Calculated properties

At the vdW-DF3-opt1 level, Cs2TeCl4I2 [#87] shows a lowest optical-branch frequency at the BZ center (negative for an imaginary mode) of 19.74 cm-1.
At the r²SCAN level, TaMo15 [#221] (+1% (001) biaxial strain) (remark: doubtful) shows an E_strain of 5.702 meV per atom.
At the r²SCAN level, CaSnF6 [#225] shows a crystallographic density Dx of 3.008 g/cm3, a mean nearest-neighbor separation of 2.009 Å, a unit-cell parameter a of 8.445 Å and an average Sn-site bond length (6 nearest neighbors) of 1.975 Å.
At the GGA-PBEsol level, NbHf2TaSi4 [Pmmm] shows an atomic volume of 16.2 Å³/atom.
At the r²SCAN level, TaPtCu2 [#59] shows an atomic volume of 14.1 Å³/atom.
At the LDA level, Sc4FeAl3 [#123] (remark: doubtful: it includes the strain energy of another functional's geometry) shows a formation energy from the elements of -0.44 eV per atom.
According to B3PW91, ZnHfN2 [#156] has a computed lowest direct bandgap of 4.096 eV.
According to PET-OMat-S (machine-learned potential), CsNa2Bi [#225] has an atomic volume of 35.8 Å³/atom.